{"compound": "lanthanum and niobium co-doped ZrO2, monoclinic P21/c polymorph, 6.25% and 6.25% of cation sites respectively", "system": "0 GPa, Zr28La2Nb2O64 quasirandom supercell, single configuration", "method": "HSE06 on r²SCAN+rVV10 geometries", "remark": "not checked against measurements", "energy relative to the polar Pca21 phase [meV per formula unit]": -40.3}
{"compound": "tetragonal P42/nmc phase of ZrO2 with Al on 6.25% of the cation sublattice, 1.56% of O sites vacant for charge compensation and a further 1.56% vacant without compensation", "system": "0 GPa, Zr30Al2O62 quasirandom supercell, single configuration", "method": "DFT (LDA)", "remark": "the same calculation in r2SCAN+rVV10 missed its lab check", "energy relative to the polar Pca21 phase [meV per formula unit]": -3.6}
{"compound": "Hf0.25Zr0.75O2 in the tetragonal P42/nmc phase with 3.12% cerium substitution on the cation sublattice", "system": "0 GPa, Zr24Hf7CeO64 quasirandom supercell, single configuration", "method": "DFT-PBEsol", "remark": "the same calculation in r2SCAN+rVV10 missed its lab check", "energy relative to the polar Pca21 phase [meV per formula unit]": 30.1}
{"compound": "dual cation-doped m-Hf0.5Zr0.5O2 (P21/c) with Y on 6.25% and Ga on 6.25% of cation sites and charge-compensating vacancies on 3.12% of O sites", "system": "0 GPa, Hf14Zr14Y2Ga2O62 quasirandom supercell, single configuration", "method": "HSE06 on r²SCAN+rVV10 geometries", "remark": "not checked against measurements", "energy relative to the polar Pca21 phase [meV per formula unit]": -47.8}